[r2SCAN] N1 O2 Sm1 Ti1 (Pc): shear modulus = 105 GPa, Young modulus = 266 GPa
[r2SCAN] As1 Pd8 (Cmmm): shear modulus = 53 GPa, Young modulus = 144 GPa
[r2SCAN] B6 Sn1 (R3̄m): mean atomic volume = 12.0 Å^3/atom
[r2SCAN] Ag1 Mn2 Si2 Te6 (P3̄1c): shear modulus = 17 GPa, Young modulus = 44 GPa
[the study of adsorption in HSE06 (starting from r²SCAN's structures)] Mo1 O8 Rb1 V1 Zn2 (P2₁/c), (201̄) face: HSE06 adsorption energy of H₂O = -0.70 eV, HSE06 adsorption energy of NH₃ = -1.05 eV, HSE06-calculated ΔΔE_ads(H₂O − NH₃) = 0.35 eV
[r2SCAN] In1 Rh2 Ti1 (P4/mmm): mean atomic volume = 15.6 Å^3/atom
[r²SCAN+rVV10] Zn2NiRe2TeO14 (P-31c): shear modulus = 37 GPa, Young modulus = 93 GPa
[r2SCAN] Cd2RuCl6 (C2/m): mean atomic volume = 24.4 Å^3/atom
[r2SCAN] Tb2C2Te (C2/c): mean atomic volume = 20.3 Å^3/atom
[r2SCAN] Ag24 Cu1 F48 Sr7 (Cmm2): formation enthalpy = -1.99 eV per atom
[HSE06] Co3 O6 Y1 (C2/m): computed band-gap energy = 4.17 eV
[r2SCAN] Al1 Mo1 Si1 (P3₂12), (112̄1) face: work function Φ = 4.52 eV
[r2SCAN] F2 N6 Th5 (R3̄m): ρ_calc = 10.01 g/cm3, energy relative to the most stable decomposition products = 10 meV/atom, energy of cohesion = 7.04 eV per atom
[r2SCAN] Nb1 O3 Ra1 (Pm3̄m): K_0 = 181 GPa
[r2SCAN] La4Ru12Rh3SbAs48 (R-3): net magnetic moment μ = 0.00 μB/atom
[r2SCAN] Co3 Ga2 Ge2 (Cmmm), (010) face: surface energy per unit area = 0.69 J m⁻²
[r2SCAN] B6 Cr1 Y2 (Pbam): ρ_calc = 5.11 g/cm3, energy relative to the most stable decomposition products = 35 meV/atom, energy of cohesion = 6.07 eV per atom, DOS(E_F) = 0.23 per eV per atom
[r2SCAN] Cs1 Hf1 N4 Re1 (R3̄m): computed smallest valence-to-conduction band separation at the same k-point = 2.52 eV
[r2SCAN] N3 S2 Sc6 Tl2 (P3̄m1): mean surface energy of the equilibrium morphology = 0.98 J m⁻², fraction of the Wulff shape covered by the predominant {hkl} family = 39 %, flatness of the minimum-surface-energy crystal shape = 1.47, elongation of the equilibrium morphology = 1, Wulff shape sphericity Ψ = 0.87, nanoparticle formation energy (size 5 nm) = -1.527 eV per atom
[HSE06] La4 O7 Sr1 (C2/m): net magnetic moment μ = 0.00 μB/atom
[HSE06] Re2 Si3 (I4/mmm): computed band-gap energy = 0.00 eV
[HSE06] Ge4 Na22 S9 (P1): computed smallest valence-to-conduction band separation at the same k-point = 1.31 eV, computed band gap including spin-orbit coupling = 1.31 eV
[r²SCAN, against HSE06's band edges] Ba1 Cu1 La1 Te3 (Cmcm), hydrogen interstitial defect (Hᵢ): donor transition level below the conduction band minimum = 0.72 eV, energy of the defect's acceptor level (E_VBM = 0) = 0.87 eV, depth of the deepest CTL from the closest band edge = 0.69 eV
[r²SCAN+rVV10] As2 Mg2 S1 Sr2 (R3̄m): formation enthalpy = -1.53 eV per atom
[r2SCAN] Al2 Au1 Rh1 (Cmme), (110) face: work function Φ = 5.01 eV
[RPBE] Lu1 Ni4 Si1 (Cmmm), (110) face (remark: on the LuNi side of (110), nearest to Ni): RPBE activation energy for N₂ dissociation from the gas phase = 0.58 eV, activation barrier E_a for N₂(ads) dissociation calculated with the RPBE functional = 1.50 eV, N₂ dissociation TS energy (RPBE) = 0.58 eV, dissociative chemisorption energy of N₂ with fragments on neighbouring sites at the RPBE level = -0.13 eV
[HSE06] Ca3Nb4O12Cl2 (C2/c): computed smallest valence-to-conduction band separation at the same k-point = 4.92 eV, computed band gap including spin-orbit coupling = 4.84 eV
[r2SCAN] CaPbBi2Te5 (P3m1): K_0 = 25 GPa
[r2SCAN] Hf1 N2 Sc1 (P4/nmm): ρ_calc = 9.10 g/cm3, energy relative to the most stable decomposition products = 43 meV/atom, energy of cohesion = 7.06 eV per atom, DOS(E_F) = 0.20 per eV per atom
[r2SCAN] B3 Co4 Pt1 (I4/mcm), (102) face: surface energy per unit area = 1.91 J m⁻²
[r2SCAN] La1 Na1 O7 Ta2 (Cmc2₁): computed band-gap energy = 3.33 eV
[r²SCAN+rVV10] ordered Ta₄Se₃.₅S₃.₅ (R3): K_0 = 81 GPa